Calculated properties

According to r2SCAN, an O atom (neighbours Ga at 1.82 Å (which has 4 O), Ga at 1.86 Å (4 O), Ga at 2.03 Å (4 O); 2.49 Å from the defect) at an O vacancy holding two H (charge 0; as two H on metals; the missing O was bonded to 1 In, 2 Ga and 1 Zn; nearest metals Ga at 2.0 Å, Ga at 2.2 Å, In at 2.3 Å, Zn at 2.8 Å and Ga at 3.4 Å) in amorphous indium gallium zinc oxide with an atomic ratio of In:Ga:Zn = 2:3:1 (remark: such values missed their lab check; a learned potential made the glass; the sign means little, as η is near 1) has a NQCC C_Q for ¹⁷O of 5.72 MHz and an electric-field-gradient (EFG) asymmetry η of 0.90. According to r2SCAN, an O atom (bonded to 1 In and 2 Zn; 3.29 Å from the defect) at interstitial H (charge -1; as a hydroxyl; nearest metals Zn at 2.5 Å, Ga at 2.7 Å, Zn at 2.7 Å, In at 2.9 Å and In at 2.9 Å) in amorphous indium gallium zinc oxide with an atomic ratio of In:Ga:Zn = 2:1:3 (remark: such values missed their lab check; a learned potential made the glass; it may ionize in a larger cell; metals trap two of the electrons, and in HSE06 such forms are almost never as stable as charge +1; includes a lasting rearrangement of the glass) has a NQCC C_Q for ¹⁷O of 3.32 MHz and an electric-field-gradient (EFG) asymmetry η of 0.43. According to r2SCAN, an O atom (bonded to 2 Ga and 1 Zn; 2.58 Å from the defect) at an O vacancy (charge 0; the missing O was bonded to 3 Ga; nearest metals Ga at 1.4 Å, Ga at 1.6 Å, Ga at 2.0 Å, Ga at 2.8 Å and Zn at 3.1 Å) in non-crystalline Ga-Zn oxide of metal composition Ga:Zn = 5:1 (remark: such values missed their lab check; a learned potential made the glass) has a NQCC C_Q for ¹⁷O of 4.60 MHz and an electric-field-gradient (EFG) asymmetry η of 0.34. At the HSE06 on r2SCAN geometries level, an O atom (bonded to 2 In and 2 Ga; 2.47 Å from the defect) at an O vacancy with one H 3.5 Å away (charge -1; as H on metal; the missing O was bonded to 2 In and 1 Zn; the metals nearest to the vacant site are In at 1.6 Å, Zn at 1.7 Å, Zn at 1.8 Å, In at 3.6 Å and Zn at 4.0 Å) in amorphous indium gallium zinc oxide with an atomic ratio of In:Ga:Zn = 2:1:2 (remark: such values missed their lab check; a learned potential made the glass; metals trap two of the electrons, and in HSE06 such forms are almost never as stable as charge +1) shows a NQCC C_Q for ¹⁷O of 3.11 MHz. According to r2SCAN, an O atom (bonded to 1 Ga and 2 Zn; 3.16 Å from the defect) at an O vacancy (charge +2; the missing O was bonded to 3 Ga; nearest metals Ga at 1.9 Å, Ga at 1.9 Å, Ga at 2.1 Å, Ga at 3.2 Å and Zn at 3.5 Å) in non-crystalline Ga-Zn oxide of metal composition Ga:Zn = 2:1 (remark: such values missed their lab check; a learned potential made the glass; includes a lasting rearrangement of the glass) has a NQCC C_Q for ¹⁷O of 5.43 MHz and an electric-field-gradient (EFG) asymmetry η of 0.15. According to HSE06 on r2SCAN geometries, an O atom (bonded to 2 In and 1 Zn at 1.97 to 2.12 Å) in amorphous In-Zn oxide (In:Zn = 1:2) (defect-free, quenched sample 7) (remark: such values missed their lab check; a learned potential made the glass) has a NQCC C_Q for ¹⁷O of 4.91 MHz. According to HSE06 on r2SCAN geometries, an O atom (bonded to 3 In and 1 Ga; 3.45 Å from the defect) at an O vacancy holding one H (charge -1; as H on metal; the missing O was bonded to 1 In, 2 Ga and 1 Zn; nearest metals Zn at 1.9 Å, Ga at 1.9 Å, In at 2.5 Å, Ga at 2.9 Å and Ga at 3.1 Å) in amorphous-phase InGaZnO4 (remark: such values missed their lab check; a learned potential made the glass; it may ionize in a larger cell; metals trap two of the electrons, and in HSE06 such forms are almost never as stable as charge +1; includes a lasting rearrangement of the glass; the sign means little, as η is near 1) has a NQCC C_Q for ¹⁷O of 2.95 MHz. At the r2SCAN level, an O atom (bonded to 3 In and 1 Ga; 3.35 Å from the defect) at interstitial H (charge +1; as a hydroxyl; nearest metals In at 2.5 Å, In at 2.6 Å, In at 2.8 Å, Ga at 2.8 Å and In at 3.1 Å) in non-crystalline In-Ga oxide of metal composition In:Ga = 2:1 (remark: such values missed their lab check; a learned potential made the glass) shows a NQCC C_Q for ¹⁷O of 3.77 MHz and an electric-field-gradient (EFG) asymmetry η of 0.26. According to LAK on r2SCAN geometries, an O atom (bonded to 1 In and 2 Ga; 3.34 Å from the defect) at interstitial H (charge -1; as H on metal; nearest metals Ga at 1.6 Å, Ga at 2.9 Å, In at 2.9 Å, In at 3.0 Å and Ga at 3.2 Å) in non-crystalline In-Ga oxide of metal composition In:Ga = 3:1 (remark: such values missed their lab check; a learned potential made the glass; usually not the lowest form at this charge) has a NQCC C_Q for ¹⁷O of 4.26 MHz. At the r2SCAN level, an O atom (bonded to 3 In and 1 Zn; to 3 In without the defect; 2.27 Å from the defect) at interstitial H (charge -1; as a hydroxyl; nearest metals Zn at 2.4 Å, Zn at 2.6 Å, Ga at 2.7 Å, In at 2.7 Å and In at 3.0 Å) in amorphous In-Ga-Zn oxide (In:Ga:Zn = 3:2:1) (remark: such values missed their lab check; a learned potential made the glass; metals trap two of the electrons, and in HSE06 such forms are almost never as stable as charge +1; includes a lasting rearrangement of the glass; the sign means little, as η is near 1) shows a NQCC C_Q for ¹⁷O of -2.11 MHz and an electric-field-gradient (EFG) asymmetry η of 0.96. At the r2SCAN level, an O atom (bonded to 4 In at 2.17 to 2.22 Å) in non-crystalline In-Zn oxide of metal composition In:Zn = 5:1 (undefected host, quenched structure no. 6) (remark: such values missed their lab check; a learned potential made the glass) shows a NQCC C_Q for ¹⁷O of -1.51 MHz and an electric-field-gradient (EFG) asymmetry η of 0.23. According to HSE06 on r2SCAN geometries, an O atom (neighbours Ga at 1.87 Å (which has 4 O), Ga at 1.93 Å (3 O), Zn at 2.10 Å (4 O); 2.94 Å from the defect) at an O vacancy (charge 0; the missing O was bonded to 2 Ga and 1 Zn; nearest metals Ga at 1.2 Å, Ga at 1.6 Å, Zn at 2.1 Å, Zn at 2.8 Å and Ga at 3.2 Å) in non-crystalline Ga-Zn oxide of metal composition Ga:Zn = 1:1 (remark: such values missed their lab check; a learned potential made the glass) has a NQCC C_Q for ¹⁷O of 4.11 MHz and an electric-field-gradient (EFG) asymmetry η of 0.70.